1. Hf$_2$Au intermetallic (I4/mmm, #139), relaxed using the r2SCAN functional: r2SCAN + Boltzmann transport with a constant mean free path (remark: not checked against measurements) three-axis-averaged transverse orbital Δρ/ρ(0) at Bℓ = 100 T nm (ℓ the mean free path) 0.64 %, three-axis-averaged transverse orbital Δρ/ρ(0) at Bℓ = 1000 T nm (ℓ the mean free path) 24 %, longitudinal orbital MR ratio [ρ(B) − ρ(0)]/ρ(0) at Bℓ = 100 T nm, three-axis mean 0.49 %, longitudinal orbital MR ratio [ρ(B) − ρ(0)]/ρ(0) at Bℓ = 1000 T nm, three-axis mean 14 %
2. near-interface Ga dangling bond with three N back-bonds at SiO$_2$ on both polar faces of GaN, 0.7 Å into the GaN from interface 1, the Ga face, (0001), of GaN against SiO2, total charge 0, reaction: Ga-H + H′2 → Ga-H′ + HH′: HSE06 (remark: one path at one site in one model; an end point may not be fully relaxed; the path dips below its end; not checked against measurements) energy of reaction (final minus initial state) -0.42 eV
3. surface reaction CH$_2$C(O)O(ads) + O(ads) → CHC(O)O(ads) + OH(ads) on Mo(321): RPBE//rev-vdW-DF2 activation barrier from reactants adsorbed at infinite separation 1.30 eV
4. amorphous phase of In-Ga-Zn-O with 10:1:1 cation stoichiometry, In atom (bonded to 6 O; 3.84 Å from the defect) at an O vacancy (charge +2; the missing O was bonded to 3 In and 1 Zn; nearest metals Zn at 2.3 Å, In at 2.3 Å, In at 2.4 Å, In at 2.7 Å and Zn at 3.1 Å): HSE06 on r2SCAN geometries (remark: such values missed their lab check, which had only other elements; a learned potential made the glass) quadrupole coupling constant C_Q of ¹¹⁵In -261 MHz
5. CuAl (C2/m), (310) surface, outer planes as cut: Cu/Al/Cu/Cu at depths of 0.0/0.3/0.6/0.8 Å, axes: 12.1 × 4.1 × 6.9 Å: optB88-vdW//rev-vdW-DF2 (remark: not checked against measurements) work function 4.66 eV
6. m-HfO$_2$, V$_{\mathrm{O}}$–V$_{\mathrm{O}}$ center, charge -1, spin 1/2, on the O site with 4 Hf at a mean 2.20 Å and the O site with 4 Hf at a mean 2.20 Å, about Ci symmetry, nucleus: Hf with 6 O at 2.05 to 2.26 Å, 3.42 Å from the atom with the most spin, mean of 2 alike: r2SCAN on HSE06 geometries net spin within the atom's Voronoi cell 0.017 electrons
7. wurtzite ZnO with 2.08% of the anions replaced by S, monodomain state, Zn$_{48}$O$_{47}$S cell at its equilibrium lattice parameters: PBEsol (remark: not checked against measurements) elastic modulus C11 200 GPa, elastic modulus C12 122 GPa, elastic modulus C13 107 GPa, elastic modulus C33 214 GPa, elastic modulus C44 36 GPa
8. bare Cu(111) surface, ordered monolayer of the thiol C11H24S (R-SH → RS* + ½ H2, R = undecyl): optB88-vdW on rev-vdW-DF2 geometries (remark: this kind of calculation missed its lab check; without the metal adatoms that real thiolates bind) molecular areal density of lowest energy per molecule (candidates 3.64, 4.55 and 5.21) 3.64 molecules/nm²
9. clean W(110) surface, HfCl4 adsorbed on a full inhibitor layer of butanethiol (bound by BuSH → C4H9* + S* + ½ H2; 2.7 per nm²), less one molecule per cell,, cell footprint 1.48 nm², gas pressure set to 10 Pa: transition-state theory on optB88-vdW//r2SCAN+rVV10 (remark: not checked against measurements; with estimated vibrations) lg θ$_{eq}$ for molecular adsorption at 250 °C, with no reactions considered 0.0
10. F/GaN(10$\bar{1}$0) with 6.1 F atoms nm⁻² adsorbed on the originally clean surface, 0.99 nm² supercell: r2SCAN+rVV10 (remark: a rebuilt layer, which a real surface needn't reach) pre-modification mean Bader charge, lifted surface Ga bonded to 4 added F 1.55 e, average Bader atomic charge after the modification, for lifted surface Ga bonded to 4 of the added F 2.00 e
11. gas-phase reaction AlH2I → AlHI + H: a collision-limit estimate on PBE0-D3(BJ) (remark: not checked against measurements) log10 of an upper bound on the high-pressure rate constant in s⁻¹ at 200 °C -18.8, log10 of an upper bound on the high-pressure rate constant in s⁻¹ at 300 °C -12.6, log10 of an upper bound on the high-pressure rate constant in s⁻¹ at 400 °C -8.2
12. a bilayer of α-In2Se3 (fourfold side up) on α-In2Se3 (fourfold side down) in AbBcA BaCcB stacking, at +2% biaxial strain, sites lettered from the bottom, anions in capitals: LDA (remark: not checked against measurements) energy of the valence band top measured from the vacuum level above -5.094 eV, E$_{CBM}$ w.r.t. the vacuum above the top surface -4.842 eV
13. initially bare TiN(100) after substitution of 8.4 N/nm² by O, removal of one surface atom as TiO2(g), 0.71 nm² supercell: rev-vdW-DF2//r2SCAN+rVV10 (remark: not checked against measurements; an upper bound; r2SCAN+rVV10's magnetism here may be an artefact) energy of removal at the most favourable site found, using surface ligands where any are needed 9.66 eV
14. bcc Mo(110) / 3 atomic planes of N-terminated rock-salt TiN(111) / hcp Ru(0001) junction, bottom-to-top order, 14:12:15 commensurate interface supercell (surface cells per layer), max. strain 3.8%, layer-to-layer twist of close-packed rows 0°, then 19°: PBEsol (remark: the same calculation in r2SCAN missed its lab check; an idealized interface) adhesion work at the interface of the bottom Mo with TiN 5.96 J/m^2, interface work of adhesion, TiN/top Ru 3.26 J/m^2
15. alpha-quartz GeO$_2$ (P3$_1$21, #152), V$_{\mathrm{Ge}}$ defect, charge -1, spin 1/2, about C1 symmetry, nucleus: Ge with 4 O at 1.74 to 1.77 Å, 1.77 Å from the atom with the most spin: HSE06 (remark: this charge is never the stable one) C$_Q$(⁷³Ge) 7.03 MHz, quadrupole asymmetry parameter 0.86, net spin within the atom's Voronoi cell -0.006 electrons, s-orbital spin population in the atom's PAW sphere -0.008 electrons, p-projected spin magnetization within the atom's PAW sphere -0.013 electrons, integrated d spin density inside the atomic PAW sphere 0.008 electrons
16. SiO$_2$(101) (α-cristobalite, single SiOH: 4.9 nm⁻²), Ga atom (bonded to 3 C, and to O of the surface) of intact adsorbed GaMe3, θ = 0.61 nm⁻²: PBEsol ΔSCF on r2SCAN+rVV10 geometries (remark: not checked against measurements) Ga 2p3/2 binding energy shift relative to Ga bonded to 3 C in gas-phase trimethylgallium -1.24 eV
17. formation of CHCHCHC* and adsorbed atomic carbon from CCHCHCHC* on ruthenium (0001) precovered with O at an areal density of 9.8 at./nm², supercell area of 1.02 nm²: rev-vdW-DF2 (remark: this method missed its lab check on clean surfaces' barriers; the barrier may be too low, as DFT didn't follow the whole path) E$_{TS}$ − E$_{IS}$, with the adsorbed reactant as initial state 2.66 eV, transition-state energy relative to the separately adsorbed products 1.13 eV, difference in gas-referenced transition-state energy between the covered and clean surfaces (covered − clean) 2.66 eV
18. adsorbed O atoms on the Si-terminated PtSi(011) facet (b < a < c setting), supercell area of 1.58 nm²: RPBE//rev-vdW-DF2 (remark: not checked against measurements; the surface itself rearranges; lies above a mixture of thinner and denser layers in rev-vdW-DF2) ΔE$_f$ per adsorbate at 2.5 nm^-2 vs. O$_2$(g), mean -2.48 eV
19. monoclinic HfO$_2$(010) sandwiched between TiN(001) electrodes, O atom (bonded to 3 Hf at 1.99 to 2.15 Å; 2.6 Å from the defect's centre; 4.1 Å into the monoclinic HfO2(010) from the electrode's outer plane) at interstitial N (2.1 Å into the monoclinic HfO2(010) from the electrode's outer plane) in a stack: PBEsol ΔSCF on r2SCAN geometries (remark: atoms' shifts narrowly missed their lab check; one small model of the interface; the stack has a lower, rebuilt form; includes a wider rearrangement of the stack; atoms move off their sites; the shift's zero is unsure by a few tenths of an eV) ΔBE(O 1s) vs. the defect-free m-HfO$_2$(010) mean at 3–5.5 Å from the metal -0.40 eV, initial-state contribution to the O 1s core-level shift relative to the average line 3 to 5.5 Å from the metal in defect-free monoclinic HfO$_2$(010) -0.29 eV, final-state contribution to the O 1s core-level shift relative to the average line 3 to 5.5 Å from the metal in defect-free monoclinic HfO$_2$(010) -0.11 eV
20. H/Si(111) at a coverage of one H on each first-layer Si, reaction Si-H* + BCl3 → Si-BCl2* + HCl (ligand exchange on a hydrogen-ended surface), cell area 1.15 nm²: transition-state theory on r2SCAN+rVV10 (remark: not checked against measurements) log10 surface reaction rate constant (s⁻¹, from the adsorbed state, 300 °C) -1.0, log10 surface reaction rate constant (s⁻¹, from the adsorbed state, 400 °C) 0.9
21. Cu native-oxide surrogate, Cu$_2$O(100) with 5.6 bridging OH per square nanometer, reaction O-H* + Hf(NEtMe)4 → O-Hf(NEtMe)3* + HNEtMe (Hf(NEtMe)4 = tetrakis(ethylmethylamido)hafnium), cell footprint 1.43 nm², gas pressure set to 10 Pa: transition-state theory on HSE06-D3(BJ)//r2SCAN+rVV10 (remark: r2SCAN+rVV10 missed its lab check on sticking probabilities; an upper limit; no saddle was found) log10 of the reaction probability at 250 °C 0.0
22. α-Ge, O$_{\mathrm{i}}$–Al$_{\mathrm{Ge}}$ center, at the measured lattice, charge -1, atom: Ge with 1 O at 1.76 Å and 3 Ge at 2.42 to 2.43 Å, 1.8 Å from the defect: HSE06 ΔSCF on r2SCAN geometries (remark: such values missed their lab check; one k-point can split like atoms by about 0.3 eV; it made Ge-O's shifts about four times too small) Ge 2p XPS chemical shift relative to the defect-free host -0.11 eV
23. amorphous In-Ga oxide (In:Ga = 3:1), O atom (bonded to 2 In and 1 Ga; 2.85 Å from the defect) at interstitial H (charge +1; as a hydroxyl; nearest metals In at 2.8 Å, Ga at 2.9 Å, In at 2.9 Å, In at 3.1 Å and In at 3.1 Å): r²SCAN (remark: such values missed their lab check; a learned potential made the glass; includes a lasting rearrangement of the glass) ¹⁷O quadrupolar coupling constant C_Q 5.19 MHz, η (EFG) 0.28
24. one Mo atom on free-standing monolayer 1H-MoSe2 with one Mo vacancy: r2SCAN+rVV10 (remark: this method missed its lab check) binding energy at the most stable site, relative to the free atom (positive = bound) 12.13 eV, E$_{TS}$ − E$_{free}$ atom for penetration through the sheet -4.45 eV, lowest-energy-site energy with respect to bulk molybdenum -6.14 eV, energy of the penetration transition state referenced to bulk Mo 1.55 eV, relative energy of the deepest site (zero: adatom on pristine sheet) -11.16 eV, ΔE$_{TS}$ for passing through the sheet (ref. adatom on pristine sheet) -3.48 eV